Relaxed structures from a DFT study of interstitial F at the Ga core of the 30° Shockley partial in GaSb (F-43m)

They can include metastable forms and reference structures, such as a clean host or a free molecule. Learned potentials proposed many of the starting structures, and made any amorphous part.

The defect in the dipole's cell (FGa288Sb288, charge -1), relaxed in r2SCAN:
577
Lattice="23.1983 -21.2788 1.0439 21.9976 21.2788 -0.9209 0 0 17.3492" pbc="T T T"
Sb 13.53 10.16 -0.375
Ga 31.076 11.067 -0.317
Sb 18.609 6.635 -0.193
Sb 26.128 6.628 -0.172
Ga 21.119 7.512 -0.163
Ga 28.619 7.517 -0.235
Sb 21.09 10.167 -0.168
Sb 28.591 10.165 -0.23
Ga 23.596 11.047 -0.169
Ga 16.05 11.052 -0.236
Sb 16.08 13.716 -0.198
Ga 26.096 14.591 -0.162
Ga 18.675 3.982 -0.128
Sb 23.598 13.704 -0.127
Ga 18.602 14.594 -0.132
Sb 26.128 17.246 -0.081
Sb 18.68 17.252 -0.035
Ga 21.195 18.154 -0.019
Sb 14.02 -0.483 0.147
Ga 16.464 0.444 0.054
Ga 14.039 -3.145 0.302
Ga 11.612 -6.827 0.5
Sb 11.632 -4.214 0.509
Sb 34.21 -3.862 0.506
Sb 9.081 -7.58 0.64
Ga 34.203 -6.554 0.556
Ga 6.614 -3.129 0.774
Sb 6.652 -0.451 0.935
Ga 36.767 -3.03 0.976
Ga 4.216 0.482 1.049
Sb 44.597 -0.457 1.187
Ga 42.118 0.443 1.257
Sb 4.568 3.123 1.306
Sb 36.938 -0.384 1.413
Ga 7.123 3.991 1.374
Sb 7.182 6.652 1.477
Ga 37.313 4.061 1.614
Sb 37.353 6.699 1.652
Ga 9.72 7.502 1.694
Sb 12.362 3.043 1.831
Sb 34.829 3.224 1.809
Ga 32.361 7.566 1.789
Sb 32.342 10.205 1.823
Ga 12.275 11.075 1.764
Ga 14.872 3.969 1.948
Sb 14.817 6.625 1.868
Sb 29.88 6.654 1.924
Sb 17.314 10.174 1.948
Ga 27.34 11.043 1.949
Sb 10.369 -0.675 2.005
Sb 32.439 -0.256 1.986
Sb 27.455 3.095 2.045
Ga 29.934 4.003 1.981
Sb 22.375 6.625 2.014
Ga 17.332 7.515 1.961
Ga 24.876 7.506 2
Sb 24.844 10.16 1.995
Ga 19.828 11.054 1.998
Sb 19.845 13.712 2.042
Sb 27.333 13.693 1.987
Ga 27.604 0.44 2.131
Sb 19.943 3.09 2.064
Ga 22.444 3.972 2.07
Ga 22.355 14.597 2.053
Sb 22.415 17.254 2.143
Ga 24.917 18.153 2.116
Sb 25.116 -0.452 2.189
Ga 20.095 0.442 2.234
Ga 22.764 -17.267 2.349
Ga 32.553 -2.852 2.27
Sb 17.609 -0.453 2.285
Ga 12.737 0.437 2.26
Sb 20.262 -18.168 2.383
Sb 22.831 -14.612 2.428
Ga 25.341 -13.726 2.439
Ga 22.828 -6.642 2.433
Sb 22.754 -3.988 2.358
Sb 30.191 -3.988 2.379
Ga 17.752 -3.105 2.391
Ga 25.252 -3.104 2.354
Ga 17.847 -13.708 2.492
Sb 17.852 -11.058 2.517
Sb 25.366 -11.069 2.469
Ga 20.35 -10.178 2.47
Ga 27.881 -10.189 2.518
Sb 20.327 -7.526 2.451
Sb 27.866 -7.531 2.483
Ga 15.314 -6.662 2.533
Sb 15.272 -4.008 2.48
Ga 30.382 -6.643 2.555
Ga 10.34 -3.263 2.615
Ga 34.793 0.701 2.63
Sb 32.949 -11.098 2.688
Ga 12.85 -10.221 2.659
Sb 12.835 -7.579 2.692
Sb 35.501 -7.532 2.722
Ga 7.828 -6.713 2.827
Sb 7.846 -4.07 2.889
Ga 38.022 -6.654 3.007
Ga 8.113 0.454 2.994
Sb 38.09 -3.991 3.093
Ga 40.632 -3.134 3.186
Sb 3.052 -0.458 3.221
Ga 0.577 0.455 3.291
Sb 40.887 -0.473 3.413
Ga 38.421 0.402 3.515
Sb 8.433 3.068 3.529
Sb 38.538 3.093 3.726
Ga 36.112 7.559 3.843
Ga 11 3.885 3.922
Sb 10.997 6.573 3.897
F 33.156 -2.892 3.977
Ga 33.626 4.171 3.972
Sb 33.59 6.779 3.971
Ga 13.522 7.495 4.009
Sb 13.517 10.165 3.981
Ga 31.094 11.055 4.018
Sb 31.193 3.126 4.133
Sb 18.599 6.628 4.146
Ga 28.632 7.526 4.104
Sb 28.597 10.175 4.107
Ga 16.036 11.058 4.104
Ga 31.24 0.452 4.237
Sb 16.153 3.085 4.162
Sb 23.712 3.088 4.247
Ga 18.667 3.973 4.213
Ga 26.203 3.972 4.215
Sb 26.14 6.627 4.164
Ga 21.11 7.509 4.176
Sb 21.088 10.166 4.167
Ga 23.594 11.051 4.168
Sb 16.065 13.724 4.15
Sb 23.606 13.709 4.209
Ga 18.587 14.601 4.215
Ga 26.109 14.598 4.174
Sb 18.659 17.259 4.326
Sb 26.163 17.257 4.253
Ga 21.171 18.15 4.326
Sb 21.391 -0.451 4.387
Sb 28.786 -0.448 4.352
Ga 16.294 0.442 4.424
Ga 23.877 0.436 4.358
Sb 23.998 -18.16 4.512
Ga 26.518 -17.261 4.526
Sb 26.516 -3.994 4.549
Ga 21.504 -3.103 4.521
Sb 13.792 -0.477 4.542
Ga 19.021 -17.27 4.569
Sb 19.083 -14.613 4.642
Sb 26.593 -14.606 4.612
Ga 21.582 -13.724 4.606
Sb 21.598 -11.067 4.636
Ga 24.104 -10.183 4.634
Sb 24.087 -7.528 4.612
Ga 19.076 -6.646 4.622
Ga 26.598 -6.649 4.641
Sb 19.015 -3.994 4.556
Ga 14.009 -3.126 4.643
Ga 29.015 -3.095 4.572
Ga 29.117 -13.727 4.679
Sb 29.158 -11.065 4.701
Ga 16.605 -10.182 4.698
Sb 16.583 -7.533 4.687
Sb 14.12 -11.086 4.793
Ga 31.685 -10.181 4.828
Sb 31.697 -7.506 4.753
Ga 11.548 -6.652 4.846
Ga 34.256 -6.697 4.876
Sb 11.524 -3.982 4.861
Sb 9.074 -7.575 4.978
Ga 6.672 -3.141 5.105
Ga 34.878 0.674 5.141
Sb 6.917 -0.476 5.211
Ga 37.002 -3.07 5.332
Ga 4.415 0.452 5.338
Sb 44.514 -0.458 5.559
Ga 42.035 0.447 5.644
Sb 4.591 3.108 5.631
Sb 37.182 -0.439 5.702
Ga 7.133 3.978 5.692
Sb 7.187 6.638 5.802
Sb 34.838 -4.394 5.928
Ga 37.341 4.053 5.915
Sb 37.362 6.692 5.988
Ga 9.717 7.494 6.025
Sb 34.873 3.18 6.053
Sb 12.321 3.026 6.188
Sb 14.8 6.611 6.215
Ga 32.354 7.575 6.175
Sb 32.34 10.211 6.182
Ga 12.287 11.033 6.172
Sb 32.697 -0.361 6.322
Ga 14.849 3.949 6.294
Ga 29.934 3.995 6.292
Sb 22.377 6.625 6.348
Sb 29.877 6.649 6.268
Ga 17.32 7.506 6.299
Ga 24.878 7.505 6.332
Sb 17.309 10.166 6.28
Sb 24.842 10.158 6.331
Ga 19.825 11.047 6.333
Ga 27.338 11.037 6.288
Sb 27.326 13.687 6.331
Sb 19.947 3.091 6.398
Sb 27.454 3.09 6.39
Ga 22.447 3.972 6.406
Sb 19.849 13.705 6.374
Ga 22.357 14.597 6.387
Ga 24.924 18.159 6.441
Ga 20.122 0.442 6.529
Ga 27.575 0.434 6.527
Sb 22.422 17.255 6.474
Sb 17.643 -0.458 6.554
Sb 25.094 -0.457 6.561
Sb 20.246 -18.164 6.726
Ga 22.753 -17.264 6.692
Sb 22.759 -3.989 6.705
Ga 17.755 -3.109 6.713
Ga 25.259 -3.109 6.705
Sb 22.827 -14.608 6.768
Ga 17.853 -13.708 6.826
Ga 25.337 -13.715 6.779
Sb 25.37 -11.058 6.806
Ga 20.352 -10.177 6.811
Sb 20.326 -7.525 6.795
Sb 27.897 -7.513 6.82
Ga 22.827 -6.643 6.775
Sb 15.275 -4.013 6.798
Sb 30.364 -3.957 6.752
Ga 32.857 -2.971 6.775
Ga 12.567 0.422 6.761
Sb 17.854 -11.058 6.859
Ga 27.889 -10.174 6.855
Ga 15.32 -6.666 6.858
Ga 30.424 -6.622 6.903
Sb 32.953 -11.114 7.026
Ga 12.85 -10.224 6.96
Sb 12.839 -7.585 6.956
Sb 35.492 -7.599 7.132
Ga 10.307 -3.258 7.139
Ga 7.82 -6.724 7.171
Sb 7.819 -4.085 7.262
Ga 37.996 -6.651 7.362
Sb 38.194 -3.988 7.519
Sb 3.108 -0.45 7.484
Ga 7.937 0.48 7.5
Ga 40.691 -3.12 7.604
Ga 0.631 0.457 7.569
Sb 10.289 -0.666 7.751
Sb 40.781 -0.449 7.814
Sb 8.392 3.09 7.885
Ga 38.286 0.485 7.953
Sb 38.516 3.144 8.085
Sb 10.986 6.576 8.24
Ga 36.108 7.562 8.177
Ga 10.975 3.894 8.274
Ga 33.646 3.999 8.276
Sb 33.626 6.659 8.294
Sb 13.544 10.119 8.344
Ga 13.524 7.46 8.377
Ga 28.622 7.51 8.444
Sb 28.591 10.161 8.445
Ga 16.053 11.044 8.449
Ga 31.075 11.066 8.358
Ga 31.419 0.47 8.515
Sb 16.17 3.083 8.497
Sb 31.178 3.116 8.461
Ga 18.671 3.984 8.545
Sb 18.606 6.636 8.481
Sb 26.129 6.624 8.502
Ga 21.116 7.514 8.511
Sb 21.087 10.168 8.504
Ga 23.592 11.049 8.505
Sb 16.078 13.709 8.476
Sb 23.596 13.705 8.548
Ga 26.093 14.594 8.512
Sb 23.707 3.084 8.586
Ga 26.201 3.971 8.553
Ga 18.601 14.586 8.552
Sb 26.125 17.249 8.596
Sb 21.336 -0.452 8.736
Sb 28.919 -0.446 8.661
Ga 16.46 0.447 8.727
Ga 23.826 0.431 8.709
Sb 18.732 17.242 8.687
Ga 21.23 18.154 8.684
Sb 24.009 -18.16 8.84
Sb 14.017 -0.483 8.821
Ga 19.021 -17.266 8.919
Ga 26.529 -17.262 8.851
Sb 26.6 -14.606 8.939
Ga 21.581 -13.721 8.946
Sb 24.1 -7.522 8.947
Sb 18.999 -3.991 8.895
Sb 26.563 -3.983 8.883
Ga 21.491 -3.104 8.858
Ga 29.082 -3.098 8.906
Sb 19.08 -14.609 8.984
Ga 29.126 -13.732 9.008
Sb 21.605 -11.065 8.974
Sb 29.161 -11.067 9.033
Ga 16.592 -10.187 9.036
Ga 24.111 -10.178 8.972
Sb 16.566 -7.535 9.027
Ga 19.06 -6.645 8.961
Ga 26.613 -6.64 8.97
Ga 14.034 -3.144 8.974
Sb 14.095 -11.067 9.13
Sb 31.712 -7.5 9.107
Sb 34.22 -3.859 9.139
Ga 31.686 -10.176 9.155
Ga 11.61 -6.828 9.173
Ga 34.24 -6.544 9.227
Sb 11.627 -4.215 9.181
Sb 9.08 -7.581 9.314
Ga 6.612 -3.129 9.45
Ga 36.779 -3.07 9.619
Sb 6.651 -0.452 9.611
Ga 4.215 0.483 9.724
Sb 44.602 -0.455 9.867
Ga 42.125 0.451 9.933
Sb 4.567 3.124 9.98
Ga 7.122 3.993 10.048
Sb 36.949 -0.41 10.09
Sb 7.182 6.654 10.151
Ga 37.317 4.052 10.294
Sb 37.353 6.691 10.329
Ga 9.72 7.505 10.368
Sb 12.362 3.042 10.507
Sb 34.832 3.213 10.485
Ga 32.361 7.561 10.462
Sb 32.341 10.201 10.495
Ga 12.269 11.09 10.453
Ga 14.875 3.957 10.636
Sb 14.825 6.608 10.564
Sb 29.885 6.636 10.598
Ga 17.336 7.512 10.641
Sb 17.322 10.17 10.628
Ga 27.338 11.048 10.618
Sb 10.368 -0.675 10.678
Sb 19.94 3.09 10.735
Sb 27.463 3.087 10.721
Ga 22.44 3.973 10.74
Ga 29.949 3.978 10.655
Sb 22.373 6.626 10.685
Ga 24.874 7.507 10.671
Sb 24.843 10.16 10.667
Ga 19.835 11.049 10.678
Sb 19.849 13.706 10.722
Sb 27.333 13.696 10.658
Ga 22.358 14.595 10.733
Sb 32.523 -0.452 10.773
Ga 27.622 0.431 10.812
Sb 22.434 17.251 10.842
Ga 24.931 18.155 10.804
Sb 25.128 -0.454 10.865
Ga 12.736 0.436 10.936
Ga 20.091 0.442 10.904
Ga 22.768 -17.264 11.026
Sb 22.768 -3.987 11.031
Ga 25.273 -3.107 11.027
Sb 17.606 -0.455 10.955
Sb 20.266 -18.163 11.062
Sb 22.834 -14.609 11.103
Ga 25.345 -13.722 11.113
Sb 25.372 -11.064 11.143
Ga 20.351 -10.178 11.144
Sb 20.329 -7.525 11.124
Ga 22.83 -6.641 11.105
Sb 30.368 -3.966 11.133
Ga 17.746 -3.107 11.059
Ga 17.847 -13.71 11.167
Sb 17.853 -11.06 11.192
Ga 27.888 -10.181 11.188
Sb 27.883 -7.522 11.159
Ga 15.312 -6.663 11.206
Ga 30.399 -6.626 11.235
Sb 15.267 -4.01 11.151
Ga 12.849 -10.223 11.332
Ga 10.339 -3.263 11.288
Ga 32.908 -3.076 11.261
Ga 34.809 0.694 11.313
Sb 32.948 -11.094 11.36
Sb 12.834 -7.581 11.366
Sb 35.483 -7.512 11.435
Ga 7.828 -6.712 11.5
Sb 7.846 -4.07 11.562
Ga 38.014 -6.658 11.677
Ga 8.113 0.456 11.668
Sb 38.075 -3.996 11.772
Ga 40.623 -3.134 11.87
Sb 3.055 -0.455 11.9
Ga 0.581 0.458 11.968
Sb 40.892 -0.474 12.086
Ga 38.421 0.387 12.184
Sb 8.434 3.071 12.202
Sb 38.538 3.082 12.407
Ga 36.11 7.557 12.516
Ga 11.001 3.886 12.598
Ga 33.622 4.166 12.642
Sb 10.999 6.575 12.57
Sb 33.588 6.775 12.644
Ga 13.522 7.496 12.694
Sb 13.524 10.175 12.65
Ga 31.094 11.056 12.689
Sb 16.159 3.073 12.842
Sb 31.201 3.095 12.811
Sb 18.605 6.625 12.823
Sb 26.138 6.629 12.833
Ga 28.627 7.536 12.762
Sb 21.096 10.161 12.844
Sb 28.594 10.182 12.773
Ga 23.6 11.049 12.843
Ga 16.046 11.061 12.782
Sb 16.064 13.727 12.819
Ga 26.113 14.598 12.849
Ga 31.273 0.406 12.936
Sb 23.707 3.089 12.915
Ga 18.669 3.97 12.888
Ga 26.198 3.974 12.88
Ga 21.115 7.506 12.851
Sb 23.612 13.706 12.885
Ga 18.588 14.596 12.892
Sb 26.177 17.256 12.935
Sb 28.799 -0.454 13.037
Ga 23.868 0.439 13.022
Sb 18.644 17.255 13.001
Ga 21.164 18.152 13.01
Sb 21.385 -0.451 13.055
Ga 16.295 0.434 13.1
Sb 24.001 -18.158 13.189
Ga 19.019 -17.273 13.248
Ga 26.522 -17.257 13.201
Sb 19.006 -3.996 13.223
Sb 26.533 -3.993 13.224
Ga 21.492 -3.104 13.181
Ga 29.044 -3.102 13.249
Sb 13.792 -0.479 13.216
Sb 19.082 -14.615 13.318
Sb 26.597 -14.601 13.287
Ga 21.581 -13.725 13.28
Sb 21.599 -11.068 13.31
Ga 24.105 -10.183 13.307
Sb 24.086 -7.527 13.285
Ga 19.074 -6.648 13.293
Ga 26.597 -6.648 13.308
Ga 14.008 -3.127 13.316
Ga 29.122 -13.719 13.353
Sb 29.161 -11.055 13.373
Ga 16.603 -10.184 13.372
Sb 16.581 -7.535 13.36
Sb 31.704 -7.493 13.437
Sb 14.118 -11.088 13.466
Ga 31.688 -10.17 13.498
Ga 11.548 -6.651 13.52
Sb 11.523 -3.982 13.535
Sb 34.255 -3.881 13.517
Ga 34.233 -6.566 13.567
Sb 9.074 -7.575 13.65
Ga 6.683 -3.14 13.783
Ga 34.888 0.693 13.829
Sb 6.921 -0.474 13.887
Ga 36.826 -3.093 13.954
Ga 4.42 0.457 14.015
Sb 44.514 -0.457 14.235
Ga 42.033 0.445 14.318
Sb 4.598 3.114 14.307
Sb 37.173 -0.464 14.369
Ga 7.14 3.985 14.367
Sb 7.194 6.649 14.477
Ga 37.339 4.057 14.588
Sb 34.869 3.194 14.733
Sb 37.361 6.695 14.662
Ga 9.728 7.503 14.699
Ga 32.353 7.578 14.845
Ga 12.263 11.101 14.79
Sb 12.324 3.024 14.862
Ga 29.913 4.03 14.926
Sb 14.808 6.605 14.886
Sb 29.868 6.674 14.925
Sb 32.34 10.214 14.854
Ga 14.853 3.942 14.969
Sb 22.38 6.624 15.023
Ga 17.326 7.504 14.974
Ga 24.879 7.504 15.004
Sb 17.316 10.165 14.955
Sb 24.845 10.157 15.006
Ga 19.833 11.045 15.008
Ga 27.341 11.038 14.961
Sb 19.854 13.703 15.047
Sb 27.33 13.687 15.005
Sb 32.723 -0.377 15.051
Sb 19.949 3.089 15.073
Sb 27.444 3.098 15.054
Ga 22.448 3.971 15.079
Ga 22.362 14.595 15.06
Sb 22.426 17.252 15.145
Ga 24.929 18.16 15.115
Sb 17.644 -0.463 15.229
Sb 25.075 -0.453 15.224
Ga 20.12 0.44 15.201
Ga 27.55 0.443 15.184
Ga 25.222 -3.106 15.348
Sb 20.247 -18.167 15.402
Ga 22.754 -17.264 15.368
Sb 22.827 -14.608 15.443
Ga 22.82 -6.645 15.446
Sb 22.733 -3.992 15.365
Ga 17.754 -3.113 15.386
Ga 12.569 0.421 15.436
Ga 17.852 -13.707 15.5
Ga 25.338 -13.715 15.454
Sb 17.852 -11.058 15.533
Sb 25.37 -11.057 15.481
Ga 20.349 -10.179 15.484
Ga 27.889 -10.174 15.53
Sb 20.321 -7.527 15.468
Sb 27.885 -7.513 15.494
Ga 15.32 -6.666 15.532
Sb 15.274 -4.013 15.472
Sb 30.368 -3.947 15.458
Ga 12.849 -10.222 15.632
Sb 12.839 -7.583 15.63
Ga 30.405 -6.613 15.57
Ga 32.898 -3.012 15.582
Sb 32.948 -11.096 15.697
Sb 35.475 -7.496 15.782
Ga 7.823 -6.724 15.845
Ga 10.313 -3.258 15.816
Sb 7.827 -4.085 15.939
Ga 38.008 -6.65 16.033
Sb 38.043 -3.986 16.157
Ga 40.589 -3.119 16.226
Sb 3.11 -0.448 16.158
Ga 0.632 0.458 16.244
Ga 7.941 0.482 16.174
Sb 10.292 -0.666 16.428
Sb 40.766 -0.452 16.481
Ga 38.275 0.481 16.616
Sb 8.396 3.092 16.56
Sb 38.507 3.141 16.756
Ga 36.108 7.569 16.849
Ga 10.979 3.896 16.947
Sb 10.988 6.58 16.912
Ga 33.639 4.013 16.953
Sb 33.625 6.671 16.968
Ga 13.519 7.488 17.02
Ga 31.339 0.583 17.113
Sb 31.142 3.2 17.101
Sb 16.174 3.08 17.171
Ga 26.197 3.975 17.224
Sb 28.881 -0.43 17.315
Sb 23.705 3.085 17.26
Sb 21.331 -0.452 17.41
Ga 23.818 0.433 17.38
Sb 24.012 -18.159 17.515
Ga 26.532 -17.261 17.526
Sb 26.485 -3.987 17.529
Ga 21.484 -3.103 17.53
Ga 28.97 -3.09 17.528
Ga 19.015 -17.27 17.591
Sb 26.601 -14.605 17.614
Ga 21.577 -13.725 17.62
Sb 21.6 -11.068 17.648
Ga 24.106 -10.183 17.646
Sb 24.088 -7.527 17.621
Ga 19.06 -6.645 17.636
Ga 26.598 -6.644 17.642
Sb 18.995 -3.992 17.57
Sb 19.076 -14.612 17.657
Ga 29.128 -13.732 17.684
Sb 29.159 -11.065 17.71
Ga 16.592 -10.185 17.71
Sb 16.565 -7.534 17.702
Sb 14.095 -11.062 17.803
Ga 31.686 -10.181 17.838
Sb 31.689 -7.503 17.771
